First-principles data

We ran DFT (PBEsol) on trigonal Si₂C (P3m1, #156) (under an applied pressure of 4 GPa) and found that its average volume per atom is 12 A^3/atom.

When tetragonal InAgRe₂ (P4/mmm, #123) is calculated with DFT (r2SCAN), the average volume per atom is 17 A^3/atom.